| Crystal | Space group | System | Functional | Remark | Result |
|---|---|---|---|---|---|
| Ti4VO8 | C2/m | neutral Ti vacancy (site 1 of 3), 26-atom cell | r2SCAN+rVV10 | doubtful | total spin moment ms of the cell 3.947 μB |
| K₂PtC₆N₆ | #162 | point defect Al(C), 1 in every 18 substituted | r2SCAN meta-GGA | - | total spin moment ms of the cell 1 μB; largest local magnetic moment (spin contribution) 0.678 μB |
| rock-salt CaO | - | point defect Ge(O), 12.5% Ge doping | GGA-PBEsol | - | total spin moment ms of the cell 2 μB; largest local magnetic moment (spin contribution) 0.794 μB |
| La₂MoO₆ | #142 | point defect Ge(Mo), 1 in every 4 substituted | r2SCAN+rVV10 | - | total spin moment ms of the cell 2 μB; largest local magnetic moment (spin contribution) 0.326 μB |
| palmierite-type Sr₃V₂O₈ | - | point defect Nb(Sr) (10-fold site), 1 in every 6 substituted | r2SCAN meta-GGA | - | total spin moment ms of the cell 3 μB; largest local magnetic moment (spin contribution) 1.290 μB |
| Ba₂SiO₄ | #11 | point defect B(Si), 1 in every 8 substituted | GGA-PBEsol | - | total spin moment ms of the cell 1 μB; largest local magnetic moment (spin contribution) 0.334 μB |
| α-MoO₃ | #62 | vanadium-for-Mo substitution, 12.5% V doping | r2SCAN+rVV10 | doubtful | total spin moment ms of the cell 1 μB; largest local magnetic moment (spin contribution) 0.718 μB |
| Na₂LaTlI₆ | #146 | neutral point defect V(Na) (site 2 of 2), calculated in a cell of 30 atoms | MS0 | - | total spin moment ms of the cell 1.012 μB; largest local magnetic moment (spin contribution) 0.193 μB |
| Ni₃V₂O₈ | #64 | point defect In(Ni) (site 2 of 2), 1 in every 6 substituted | r2SCAN meta-GGA | - | total spin moment ms of the cell 9 μB; largest local magnetic moment (spin contribution) 1.605 μB |
| CsGdZnTe₃ | #63 | neutral point defect V(Gd), calculated in a cell of 36 atoms | r2SCAN0 | - | total spin moment ms of the cell 32 μB; largest local magnetic moment (spin contribution) 6.867 μB |
| Pt₃SnSeS₇ | #8 | point defect Au(Pt) (site 3 of 3), 16.7% Au doping | rVV10 | doubtful | total spin moment ms of the cell 0.486 μB; largest local magnetic moment (spin contribution) 0.100 μB |
| In₂Ga₂SSe₃ | #156 | point defect Zn(In) (next to 1 In and 3 S), 1 in every 8 substituted | rev-vdW-DF2 | doubtful: the moment doesn't fit the electron count, so bands are partly filled on this k-mesh | total spin moment ms of the cell 0.545 μB; largest local magnetic moment (spin contribution) 0.026 μB |